First-principles data

Compound & Symmetry & Case & Method & Calculated band gap [eV] \\
\hline
TaW$_{2}$Ti & Pm, No. 6 & - & HSE & 0.00 \\
ScGaAl2N4 & Cmmm & -1.2% uniaxial strain along [100] & HSE & 3.50 \\
Sc2AlGaN4 & C2/m & +2.4% biaxial strain in the (001) plane & r²SCAN & 1.58 \\
Cs$_{2}$HgPo$_{2}$ & C2/m, No. 12 & +1.5% axial strain along [001] at fixed cross-section & B1WC & 1.58 \\